Simulation summary

Crystal  Space group  Theory  Result  measured
D022 titanium trialuminide  -  r²SCAN  elastic stiffness c13 49.76 GPa; elastic stiffness c33 236.4 GPa; elastic stiffness c44 104.4 GPa; Drude plasma energy ħω_p averaged over directions 4.412 eV; unscreened plasma energy in the basal plane 4.543 eV; c-axis Drude plasma frequency 4.136 eV  C13 45.5 GPa (tetragonal, single crystal), C33 217.5 GPa (tetragonal, single crystal), C44 92 GPa (tetragonal, single crystal)
Al2IrRh  P4/mmm, no. 123  GGA-PBE  elastic stiffness c13 168.5 GPa; elastic stiffness c33 299.8 GPa; elastic stiffness c44 117.9 GPa; isotropic Poisson ratio (VRH) 0.304; vL (polycrystal) 5.654 km s⁻¹; transverse sound velocity vt of the polycrystalline aggregate 2.998 km s⁻¹  -